Simulation summary

PBEsol gives monoclinic SrAl2O4 a minimum optical phonon frequency ω_min at the Γ point (imaginary modes negative) of 69.74 cm⁻¹, an average ε_∞ of 2.959 and an orientationally averaged refractive index in the long-wavelength limit of 1.720. Experimentally, it has a refractive index of 1.663 (at 589 nm, greatest principal value). HSE06 gives tetragonal TaTi2Al4 in No. 139 a minimum optical phonon frequency ω_min at the Γ point (imaginary modes negative) of 94.38 cm⁻¹.